Calculated properties

ZnInGaO₄ (R3m), iridium replacing gallium
functional: DD-RSH-CAM
remark: spin-orbit coupling matters here, and is left out; less sure for a partly filled d or f shell; the carriers may be the host's own; a charge may not be stable; the host's gap may be too wide
transition level ε(2+/3+) measured from the VBM: 0.64 eV
transition level ε(2+/3+) measured down from the CBM: 3.82 eV

cubic BAs (F4̄3m), cobalt replacing boron, ground-state structure at each charge state q
functional: DD-r2SCAN
remark: not checked against measurements
transition level ε(-/0) measured from the VBM: 0.41 eV
pressure coefficient of the (0/-1) charge transition level with respect to the valence band edge: 7 meV/GPa
pressure coefficient of the (0/-1) transition level relative to the conduction band, as depth below the CBM: -14 meV/GPa

Pd interstitial inside the layer of free-standing monolayer 2H-MoS₂
functional: r2SCAN+rVV10
remark: the same atoms are lower as another defect; such values missed their lab check
transition level ε(+/2+) measured from the VBM: -0.34 eV
transition level ε(+/2+) measured down from the CBM: 2.10 eV
ε(+2/+1) − E_vac: -6.50 eV
transition level ε(0/+) measured from the VBM: 0.61 eV
transition level ε(0/+) measured down from the CBM: 1.15 eV
ε(+1/0) − E_vac: -5.55 eV

Se_Pd substitutional impurity in unsupported 2D penta-PdSe₂
functional: HSE
remark: such values missed their lab check
transition level ε(0/+) measured from the VBM: -0.09 eV
transition level ε(0/+) measured down from the CBM: 2.30 eV
ε(+1/0) − E_vac: -6.07 eV
transition level ε(-/0) measured from the VBM: 2.44 eV
transition level ε(-/0) measured down from the CBM: -0.22 eV
ε(0/-1) − E_vac: -3.54 eV

ferroelectric orthorhombic HfO₂, molybdenum replacing hafnium
functional: DD-RSH-CAM
remark: less sure for a partly filled d or f shell; a charge may not be stable
transition level ε(2-/-) measured from the VBM: 6.22 eV
transition level ε(2-/-) measured down from the CBM: 0.89 eV
transition level ε(3-/2-) measured from the VBM: 6.29 eV
transition level ε(3-/2-) measured down from the CBM: 0.81 eV
transition level ε(4-/3-) measured from the VBM: 6.30 eV
transition level ε(4-/3-) measured down from the CBM: 0.81 eV

Si2ON2 (Cmc21), interstitial B
functional: G₀W₀@r2SCAN + r2SCAN relaxation energies
remark: a lower state may be missing; a charge may not be stable; an unsure finite-size correction; the carriers may be the host's own; the host's gap may be too narrow; not converged with the cell's size; not checked against measurements
transition level ε(3-/2-) measured from the VBM: 6.94 eV

2H-MoTe₂ (P6₃/mmc), chlorine interstitial
functional: HSE
remark: a lower state may be missing; this method missed its lab check
transition level ε(-/+) measured from the VBM: 0.31 eV
transition level ε(-/+) measured down from the CBM: 0.90 eV

an adatom of In on free-standing monolayer phosphorene
functional: HSE
remark: depends on the cell's size; such values missed their lab check
transition level ε(0/+) measured from the VBM: 1.11 eV
transition level ε(0/+) measured down from the CBM: 0.49 eV
ε(+1/0) − E_vac: -4.35 eV
transition level ε(-/0) measured from the VBM: 2.00 eV
transition level ε(-/0) measured down from the CBM: -0.40 eV
ε(0/-1) − E_vac: -3.46 eV

isolated O adatom on an unsupported SnO monolayer
functional: r2SCAN+rVV10 with spin–orbit coupling
remark: one charge is never the lowest in HSE06 (negative U); such values missed their lab check
transition level ε(+/2+) measured from the VBM: 0.09 eV
transition level ε(+/2+) measured down from the CBM: 3.32 eV
ε(+2/+1) − E_vac: -5.77 eV
transition level ε(0/+) measured from the VBM: 0.24 eV
transition level ε(0/+) measured down from the CBM: 3.16 eV
ε(+1/0) − E_vac: -5.62 eV

W-substitutional Ta in freestanding ML 2H-WSe₂
functional: dielectric-dependent range-separated hybrid r2SCAN
remark: depends on the cell's size; such values missed their lab check
transition level ε(-/0) measured from the VBM: 0.82 eV
transition level ε(-/0) measured down from the CBM: 1.76 eV
ε(0/-1) − E_vac: -4.95 eV

hexagonal BN, carbon replacing nitrogen
functional: DD-RSH-CAM
remark: this method missed its lab check
transition level ε(0/+) measured from the VBM: 0.62 eV
transition level ε(0/+) measured down from the CBM: 6.11 eV
transition level ε(-/0) measured from the VBM: 3.24 eV
transition level ε(-/0) measured down from the CBM: 3.49 eV

α-Al₂O₃, boron replacing oxygen
functional: r2SCAN with HSE06 band edges
remark: an unsure finite-size correction; the host's gap may be too narrow
transition level ε(3+/5+) measured from the VBM: 2.27 eV
transition level ε(3+/5+) measured down from the CBM: 5.84 eV
transition level ε(2+/3+) measured from the VBM: 3.50 eV
transition level ε(2+/3+) measured down from the CBM: 4.61 eV
transition level ε(3-/2-) measured from the VBM: 7.79 eV
transition level ε(3-/2-) measured down from the CBM: 0.32 eV